Computed values

When Li2ZnTi3O8 (P213) (-1.6% biaxial strain in the (001) plane) is calculated with HSE, the calculated band gap E$_g$ is 4.92 eV. We ran HSE on ordered CuS$_{0.5}$Te$_{0.5}$ (R3m) (at 4.5 GPa) and found that its near-Fermi-level density of states (DOS, window half-width ≈ 0.4 eV) is 0.490 states/eV per atom.